Task: estimate the r2SCAN with HSE06 band edges result for C_Sb in RuTaSb in F4̄3m.
Answer: PL FWHM (300 K, electron capture, initial charge 0) 0.27 eV

Task: estimate the r2SCAN+rVV10 with HSE06 band edges result for Co_Mg in CdMg₂Se₃ in Cc (site 4a at 0 0.08 0).
Answer: PL FWHM (300 K, electron capture, initial charge +1) 0.29 eV

Task: estimate the r2SCAN with HSE06 band edges result for interstitial P in wurtzite GaP in P63mc.
Answer: spectral width of the emission at T = 300 K (h⁺ capture, initial q = -1) 0.30 eV

Task: estimate the r2SCAN+rVV10 with HSE06 band edges result for S on P's site in AgP15 in P-1 (site 2i at 0.37 0.55 0.63) (remark: further charges may be stable).
Answer: spectral width of the emission at T = 300 K (h⁺ capture, initial q = -1) 0.27 eV

Q: What does r2SCAN with HSE06 band edges give for Cr on Ge's site in beta-Ge3N4 in P63/m?
A: The PL FWHM (300 K, electron capture, initial charge +1) is 0.55 eV.

Task: estimate the r2SCAN+rVV10 with HSE06 band edges result for Co_Pb in massicot (plumbous oxide).
Answer: spectral width of the emission at T = 300 K (h⁺ capture, initial q = 0) 0.61 eV

Task: estimate the r2SCAN with HSE06 band edges result for Mg_La in perovskite lanthanum indium oxide.
Answer: PL FWHM (300 K, electron capture, initial charge 0) 0.66 eV

Task: estimate the r2SCAN with HSE06 band edges result for K_Ba in In₂La₂BaO₇ in P4₂/mnm (remark: further charges may be stable).
Answer: PL FWHM (300 K, electron capture, initial charge 0) 0.60 eV